Fe1 Mn1 Ni9 Pt1 in Amm2; SCAN (remark: doubtful: it includes the strain energy of another functional's geometry); alloy formation enthalpy from the Cmmm parent compounds Mn₂PtNi₉ and Fe₂PtNi₉: -1.042 meV per atom